DFT results

[r2SCAN+U] LiCaMg4Cr4Si5O20(AsO4) [C2], neutral O vacancy: net moment change per monovacancy (ΔM_vac) = 0.00 μ_B
[r2SCAN+rVV10] As3FePt3Sb3Te2 [P21, no. 4], neutral Sb vacancy defect: net moment change per monovacancy (ΔM_vac) = 0.98 μ_B
[r²SCAN] Se4Y2Zn [R-3m, no. 166], neutral Se vacancy defect: net moment change per monovacancy (ΔM_vac) = 0.00 μ_B
[r²SCAN] Zr8C3N2 [C2/m], neutral N vacancy: net moment change per monovacancy (ΔM_vac) = 0.00 μ_B
[r²SCAN] Cu3La4O12Rh [P21/c, no. 14], neutral Cu vacancy defect: net moment change per monovacancy (ΔM_vac) = 0.97 μ_B
[r²SCAN] ScZrN2 [R-3m], neutral N vacancy: net moment change per monovacancy (ΔM_vac) = 0.00 μ_B
[r²SCAN] MnNb3O6 [P6322, no. 182], neutral O vacancy defect: net moment change per monovacancy (ΔM_vac) = -0.85 μ_B
[r²SCAN] Al5Co3MnNi [R3m, no. 160], neutral Mn vacancy defect: net moment change per monovacancy (ΔM_vac) = -5.81 μ_B
[r²SCAN] O12TaWY5 [P-1, no. 2], neutral W vacancy defect: net moment change per monovacancy (ΔM_vac) = 2 μ_B
[r²SCAN] β-B4CaO7, neutral Ca vacancy defect: net moment change per monovacancy (ΔM_vac) = 1.99 μ_B
[r²SCAN] AsCdCs [P63/mmc, no. 194], neutral Cd vacancy defect: net moment change per monovacancy (ΔM_vac) = 0.00 μ_B
[r²SCAN] NaO32W12Y5 [P2/m, no. 10], neutral W vacancy defect: net moment change per monovacancy (ΔM_vac) = 0.00 μ_B
[r2SCAN+U] As3Ca2Mn2NaO12 [I41/acd, no. 142], neutral O vacancy defect: net moment change per monovacancy (ΔM_vac) = 0.00 μ_B
[r²SCAN] B12CeIn9O36Sc2 [P-3, no. 147], neutral O vacancy defect: net moment change per monovacancy (ΔM_vac) = 0.00 μ_B
[r²SCAN] Be4N4Th [Cmmm, no. 65], neutral N vacancy defect: net moment change per monovacancy (ΔM_vac) = 0.00 μ_B
[r²SCAN] Ir2O6Ta [P42/mnm, no. 136], neutral O vacancy defect: net moment change per monovacancy (ΔM_vac) = -0.39 μ_B
[r²SCAN] Cd3O5Si [P4/nmm, no. 129], neutral O vacancy defect: net moment change per monovacancy (ΔM_vac) = 0.00 μ_B
[r²SCAN] Al8C3N4 [Cm, no. 8], neutral N vacancy defect: net moment change per monovacancy (ΔM_vac) = 0.40 μ_B
[r²SCAN] AlBe3N3 [P63/mmc, no. 194], neutral N vacancy defect: net moment change per monovacancy (ΔM_vac) = 1 μ_B
[r²SCAN] BeCsH5Si [C2/m, no. 12], neutral Si vacancy defect: net moment change per monovacancy (ΔM_vac) = 0.00 μ_B
[r²SCAN] BN2Zr4 [Cmcm, no. 63], neutral N vacancy defect: net moment change per monovacancy (ΔM_vac) = 0.00 μ_B
[r²SCAN] Tc4Pd3Zn [P-6m2], neutral Zn vacancy: net moment change per monovacancy (ΔM_vac) = 0.00 μ_B
[r2SCAN+U] HfO6V4 [Pnma, no. 62], neutral vanadium vacancy defect: net moment change per monovacancy (ΔM_vac) = 1.03 μ_B
[HSE06] As6O25Ti5 [P-31c, no. 163], neutral O vacancy defect: net moment change per monovacancy (ΔM_vac) = 0.00 μ_B
[r²SCAN] Ru3Nb5O16 [P1], neutral O vacancy: net moment change per monovacancy (ΔM_vac) = 0.00 μ_B
[r²SCAN] Ir2Si [Fm-3m, no. 225], neutral Ir vacancy defect: net moment change per monovacancy (ΔM_vac) = 0.00 μ_B
[r²SCAN] CsO3V [Pbcm, no. 57], neutral vanadium vacancy defect: net moment change per monovacancy (ΔM_vac) = 1 μ_B
[HSE06+D3] LuAlTe3 [Cmc21], neutral Te vacancy: net moment change per monovacancy (ΔM_vac) = 0.00 μ_B
[r²SCAN] Ag24BO32Si7 [R3, no. 146], neutral O vacancy defect: net moment change per monovacancy (ΔM_vac) = -1.29 μ_B
[r²SCAN] AlAs2LiSeSr2 [P2/m, no. 10], neutral Se vacancy defect: net moment change per monovacancy (ΔM_vac) = 0.00 μ_B
[r²SCAN] AgGeSiP3 [Cm], neutral Ag vacancy: net moment change per monovacancy (ΔM_vac) = 0.00 μ_B
[r2SCAN+rVV10] BiLiSr2Te [P63/mmc, no. 194], neutral Te vacancy defect: net moment change per monovacancy (ΔM_vac) = 0.00 μ_B